{"compound": "NbRb2Cl6", "space_group": "No. 225", "system": "oxygen-on-chlorine substitution, 1 of 24 replaced", "method": "r2SCAN meta-GGA", "lattice parameter along the a axis [Å]": 10.06, "mean dopant–nearest-neighbour distance [Å]": 1.718, "relative change in volume per atom [%]": -0.403}
{"compound": "Zn5YMg7", "space_group": "No. 5", "system": "cadmium-on-zinc substitution (12-fold site), 1 of 10 replaced", "method": "HSE06 hybrid DFT", "substitution energy [eV]": 0.00}
{"compound": "Fe2V3(110)", "space_group": "No. 123", "system": "4.1 Å slab", "method": "DFT (PBEsol)", "surface energy γ [J m-2]": 2.75}
{"compound": "hexagonal Gd2O3", "space_group": "P-3m1", "system": "C substituting for O (6-fold site), 1 in 18", "method": "BEEF-vdW", "net magnetic moment of the simulation cell (spin only) [μB]": 86, "max. atomic spin moment m_s [μB]": 6.777}
{"compound": "chalcopyrite ZnGeP2", "space_group": "I-42d", "system": "Te substituting for Ge, 1 in 8", "method": "r2SCAN+rVV10", "computed energy gap between occupied and unoccupied states [eV]": 0.000}
{"compound": "AlCuIrTi(110)", "space_group": "No. 216", "system": "6.4 Å slab", "method": "vdW-DF-cx", "density of states within about 0.2 eV of the Fermi energy [states/eV per atom]": 0.776}
{"compound": "MgCd2HgTe4", "space_group": "P3m1", "system": "(11-20) surface, 11.5 Å film", "method": "N12-SX", "computed E_g [eV]": 1.96}
{"compound": "Ag2PdY3", "space_group": "No. 164", "method": "rMS-RPBEl", "density of states within about 0.2 eV of the Fermi energy [states/eV per atom]": 0.627}
{"compound": "CoFePBr", "space_group": "No. 25", "system": "ultrathin sheet, 4 monolayers", "method": "rev-vdW-DF2", "remark": "doubtful", "vacuum work function [eV]": 3.57}
{"compound": "SnGeC4Si2", "space_group": "No. 82", "method": "GFN1-xTB (tight binding)", "elastic modulus C44 [GPa]": 144.4, "energy relative to the composition-weighted average of SnGe5Si2 and SnC5Si2 in their I-4 forms [meV atom⁻¹]": -50.96, "ν_H": 0.246, "hardness (Vickers, empirical estimate) [GPa]": 16.86, "longitudinal wave speed c_L in a polycrystal [km/s]": 8.027, "transverse elastic wave velocity in the polycrystal [km/s]": 4.659}
{"compound": "BeSr3N2O", "space_group": "No. 123", "method": "r2SCAN meta-GGA", "average electron effective mass [m_0]": 0.32}
{"compound": "Cd3Mg2Se2Te3(100)", "space_group": "No. 119", "system": "4.5 Å slab", "method": "HSE06 hybrid DFT", "computed minimum vertical band gap [eV]": 2.696}